DFT results

compound  symmetry  case  method  result
tetragonal ordered YIr₂Ge₁.₅Si₀.₅  P4̄m2, tetragonal  neutral Si vacancy, 40-atom simulation cell  DFT-PBEsol  N(E) within ~0.4 eV of EF 0.507 states/eV per atom
trigonal ScCoP  P31m, trigonal  -  DFT-r2SCAN  N(E) within ~0.4 eV of EF 0.370 states/eV per atom; spin polarisation of the electronic states near the Fermi level -49.58 %; largest local magnetic moment (spin contribution) 1.210 μB
hexagonal TiHfZr₇  P6̄m2, hexagonal  -  OFR2  N(E) within ~0.4 eV of EF 1.007 states/eV per atom; ΔH_mix relative to TiZr₈ (P6/mmm) and TiHf₈ (P6/mmm) -15.56 meV/atom
tetragonal Mg₂HfIn  P4/mmm, tetragonal  Nb substitutional on Hf, 1 of 8 replaced  DFT-PBEsol  N(E) within ~0.4 eV of EF 0.443 states/eV per atom
orthorhombic CoTeI  Pmmn, orthorhombic  neutral antisite I on the Te sublattice, 24-atom simulation cell  DFT (LDA)  N(E) within ~0.4 eV of EF 0.806 states/eV per atom; net magnetic moment of the simulation cell (spin only) 0.007 μB; largest local magnetic moment (spin contribution) 0.003 μB
trigonal Hf₃Rh₂In₃  P31m, trigonal  Sn substitutional on In, 1 of 18 replaced  DFT-r2SCAN  N(E) within ~0.4 eV of EF 0.407 states/eV per atom
triclinic ordered Sn₀.₅Si₃Ge₂.₅C  P1, triclinic  -  MS1  N(E) within ~0.4 eV of EF 0.082 states/eV per atom
monoclinic Ti₈C₂N₃  C2/m, monoclinic  neutral N vacancy (site 2 of 2), 26-atom simulation cell  DFT-r2SCAN  N(E) within ~0.4 eV of EF 0.582 states/eV per atom
rhombohedral CaRhSb₂  R3m, rhombohedral  -  DFT-r2SCAN  N(E) within ~0.4 eV of EF 0.377 states/eV per atom
orthorhombic Ti₃Ta₂NbGeSi₂  Amm2, orthorhombic  -  vdW-DF2  N(E) within ~0.4 eV of EF 0.825 states/eV per atom; ΔH_mix relative to Ti₃Nb₃GeSi₂ (P6̄2m) and Ti₃Ta₃GeSi₂ (P6̄2m) -0.281 meV/atom
hexagonal IrAl₃  P6₃/mmc, hexagonal  In substitutional on Ir, doped with 25% indium  DFT (LDA)  N(E) within ~0.4 eV of EF 0.221 states/eV per atom
tetragonal YbBi₂O₄I  P4/mmm, tetragonal  neutral O vacancy, 32-atom simulation cell  DFT-PBEsol  N(E) within ~0.4 eV of EF 2.307 states/eV per atom
UPS  P4/nmm  N substituting for S, 1 in 8  DFT-PBEsol  N(E) within ~0.4 eV of EF 1.567 states/eV per atom; spin polarisation of the electronic states near the Fermi level 57.20 %; net magnetic moment of the simulation cell (spin only) 14.81 μB; largest local magnetic moment (spin contribution) 1.595 μB
Ca2Rh3AlSi4  P-4m2  -  DFT-r2SCAN  N(E) within ~0.4 eV of EF 0.479 states/eV per atom
La2Ni3P4  P-4m2  neutral P vacancy (3-fold site), 36-atom cell  DFT-PBEsol  N(E) within ~0.4 eV of EF 0.445 states/eV per atom
Hf2RuAl3  R-3m  -  DFT-PBEsol  N(E) within ~0.4 eV of EF 0.762 states/eV per atom